Simulation summary

ScCp adsorbed on Sc/Si-terminated ScSi(010) (axes c < a < b); rev-vdW-DF2 (remark: this method missed its lab check; the program warned about an electronic state); formation energy with Sc(s), CH4(g) and H2(g) as reference states: 4.53 eV
initially bare amorphous Al2O3, after adsorbing 0.9 HCl per nm², 1.11 nm² cell; r2SCAN+rVV10 (remark: a rebuilt layer, which a real surface needn't reach; from a provisional projection; one patch of a glass that a learned potential made); mean ICOHP in the starting surface of the oxygen–aluminum back bonds that remain intact, surface O subsequently bonded to 1 added H: -7.38 eV; average O-Al back-bond ICOHP after surface modification (unbroken bonds, surface O with 1 added H): -5.24 eV
gas-phase reaction AlCl2(NMe2) → AlHCl2 + MeN=CH2; PBE0-D3(BJ) (remark: not checked against measurements; the saddle lies below the separated products); ΔH‡_298K for a single step: 158.8 kJ mol⁻¹; activation entropy ΔS‡ at T = 298 K and p = 1 bar for a single step: 4 J/(mol K)
the reaction (EtCp)* → cyclo[C(CHCH3)CHCHCHCH]* + H* on Rh(111); harmonic transition-state theory on r2SCAN+rVV10//rev-vdW-DF2 (remark: the same calculation in rev-vdW-DF2 missed its lab check on barriers; the slab's lower magnetic state isn't used); lg(k_fwd/s⁻¹) at 200 °C: 10.7; lg(k_fwd/s⁻¹) at 300 °C: 11.1; lg(k_fwd/s⁻¹) at 400 °C: 11.4; log10 of the reverse rate coefficient in s⁻¹ per surface site at 300 °C, for unit coverages of the reacting species: 5.6